DFT results

Formula; Symmetry; Case; Theory; Remark; Result
Bi1 Ca1 I1 Mg1; #166; -; HSE06+D3; -; calculated band gap 1.93 eV
Cu1 Si2; #225; -; DFT-r2SCAN; -; energy of formation 0.25 eV per atom
Al4 Cd1 Mg1 O8; #216; -; DFT-r2SCAN; -; "density 4.420 g/cm³; mean distance to the nearest neighbour 1.939 Å; lattice constant a 8.242 Å; mean distance from Cd to its 4 nearest neighbours 2.069 Å; mean distance from Mg to its 4 nearest neighbours 1.987 Å"
Ag1 Hf4 Zn1; #123; -; MACE-MPA-0 (machine-learned potential); -; volume 20.1 Å³ per atom
LuCuSi; P63mc; +3% biaxial strain in the (0001) plane; r2SCAN+SOC; -; "density of states within about 0.2 eV of the Fermi level 0.133 states/eV per atom; energy relative to the unstrained cell 17.57 meV/atom; mean in-plane stress, positive in tension 5.626 GPa"
Cd1 Cu2 Ge1 S1 Se3; #8; -; DFT-HSE06; -; energy of formation -0.49 eV per atom
w-BN; P63mc; +2.25% shear strain between [11-20] and [1-100]; PBEsol+D3(BJ); -; "energy relative to the unstrained cell 3.798 meV/atom; shear stress 9.282 GPa"
ordered Zr0.5Hf0.5V2; #216; -; PET-MAD-S 1.6 (machine-learned potential); without LO-TO splitting; top optical phonon 167 cm⁻¹